First-principles data

Compound & Space group & Case & Functional & Result \\
\hline
S1 Te1 Ti1 & - & freestanding sheet, in-plane ε$_{xx}$ = ε$_{yy}$ = -2% & PBE & electronic DOS in a window of about ±0.2 eV centered on the Fermi energy 0.465 states/eV per atom; E$_{strain}$ 6.521 meV per atom; average in-plane stress (tensile positive) -1.457 N/m \\
Al4 Ni3 & No. 12 & - & PBEsol & mean first-shell distance at the Al site 2.465 Å \\